| Compound | Space group | Method | Remark | net magnetic moment μ [Bohr magnetons per atom] | observed |
|---|---|---|---|---|---|
| Tm₂Cr₂C₃ | C2/m | DFT (r2SCAN) | 4f moments left out | 0.00 | - |
| Hf₃CBi | Cmcm | r2SCAN+rVV10 | - | 0.00 | - |
| MnCrO4 | Cmcm | r2SCAN+U | - | 0.83 | Mn0.5Cr0.5O2 (alloy, orthorhombically distorted rutile, CaCl2 type, Pnnm): saturation moment per atom = 0.107 μB |
| ScNbP | Pnma | DFT (r2SCAN) | - | 0.00 | - |
| Li5Cu2Fe5O12 | Imm2 | r2SCAN+U+rVV10 | - | 0.00 | - |
| NaV₂O₄ | C2/c | r2SCAN+U | the magnetic order is undecided | 0.43 | - |
| SbAs2Se6 | C2/c | r2SCAN+rVV10 | - | 0.00 | - |
| InSnBi | Pnma | DFT (PBEsol) | - | 0.00 | - |
| NbNi8 | I4/mmm | r2SCAN+rVV10 | - | 0.27 | - |
| spinel CuInSnS₄ | Imma | r2SCAN+rVV10 | - | 0.00 | - |
| Ta₇Cr | R3̄m | DFT (r2SCAN) | - | 0.00 | - |
| CuV₂Te₄ | Pm | DFT (r2SCAN) | - | 0.52 | - |
| Ca₈Fe₅Al₃O₂₀ | Pm | r2SCAN+U | - | 0.00 | - |
| HfNi₂B₂ | I4/mmm | DFT (r2SCAN) | - | 0.00 | - |
| Ge₂Se₃ | R3̄m | vdW-DF-cx | - | 0.00 | - |
| Fe₅Ge₂ | C2/m | DFT (r2SCAN) | - | 1.87 | - |
| Ga3AlN4 | Cm | DFT (r2SCAN) | - | 0.00 | - |
| Dy3CuO | Cmcm | DFT (r2SCAN) | 4f moments left out | 0.00 | - |
| YRuCu | Imma | DFT (r2SCAN) | - | 0.00 | - |
| AgGaTe₂ | I4̄2d | HSE06+D3 | - | 0.00 | - |
| MgCd2ZnO4 | Imma | DFT (r2SCAN) | - | 0.00 | - |
| HfSeI | Pmmn | rev-vdW-DF2 | - | 0.00 | - |
| ScAlO₃ | R3c | DFT (r2SCAN) | - | 0.00 | - |
| HfGe | Pnma | DFT (r2SCAN) | - | 0.00 | - |
| RuSi₂ | Cmce | DFT (PBEsol) | - | 0.00 | - |
| GaSiO3 | P21 | DFT (PBEsol) | - | 0.00 | - |
| Heusler Co₂TiSn | - | r2SCAN+rVV10 | - | 0.50 | saturation moment per atom = 0.472 μB (Heusler, L2_1) |
| Sb₄Se₃ | R3̄m | r2SCAN+rVV10 | - | 0.00 | - |
| Cu₂SiSeS₂ | Imm2 | DFT (r2SCAN) | - | 0.00 | - |
| Ba₃Mo₂O₈ | C2 | r2SCAN+U | - | 0.00 | - |
| NdCdAsO | P4/nmm | DFT (r2SCAN) | 4f moments left out | 0.00 | - |
| WTeSe | C2/m | r2SCAN+rVV10 | - | 0.00 | - |